First-principles data

At the r2SCAN meta-GGA level, rhombohedral NaTiSn(PO₄)₃ (space group R3c) shows an E_f of -2.52 eV atom⁻¹.
According to r2SCAN meta-GGA, orthorhombic Ti₈CoGa₂ (space group Immm) has a resistivity–mean free path product along the worst axis of 107 ×10⁻¹⁶ Ω m².
According to r2SCAN meta-GGA, tetragonal Pd₇ZnP₂ (space group I4/mmm) has a V_zz(Zn) of -0.15 ×10²¹ V/m², a zinc electric field gradient (EFG) asymmetry parameter of 0.00, an absolute value of eQV_zz/h at the zinc nucleus of 0.432 MHz, a highest nuclear quadrupole resonance frequency of zinc of 0.130 MHz, a V_zz(P) of -0.41 ×10²¹ V/m² and a phosphorus electric field gradient (EFG) asymmetry parameter of 0.00.
At the r2SCAN meta-GGA level, MgIr2B2 (space group Fddd) shows a reflectivity at 450 nm of 33 %, a reflectivity at 550 nm of 45 %, a reflectivity at 633 nm of 48 % and a reflectivity at 650 nm of 49 %.
According to HSE06 hybrid DFT, monoclinic MgMn₃(P₂O₇)₂ (space group P2₁/c) has a calculated E_g of 4.99 eV.
At the r2SCAN meta-GGA level, tetragonal Zr₂NbGe₂ (space group P4/mbm) shows a volume-normalised absorption cross-section of a small spherical particle in water over 400–700 nm of 13 μm²/μm³ and a volume-normalised absorption cross-section of a small spherical particle in water over 700–1350 nm of 5.7 μm²/μm³.
At the r2SCAN+rVV10 level, monoclinic KSn₃Br₇ (space group C2/m) shows a conduction-band density-of-states effective mass of 0.89 m₀, an electron effective density of states (Nc) at 300 K of 2.1e+19 per cm³, an energy offset of the second conduction band from the first of 0.74 eV, an effective hole mass of 0.95 m₀, a density of states effective mass of holes of 2.0 m₀ and an effective DOS N_v (T = 300 K) of 7.1e+19 per cm³.
According to r2SCAN meta-GGA, tetragonal Pd₄CuGaAs (space group P4/mmm) has a bulk modulus K of 159 GPa.